Computed values

We ran optB88-vdW on Ti3N2O3 (space group Cmcm, No. 63) and found that its atomic volume is 12 A^3/atom.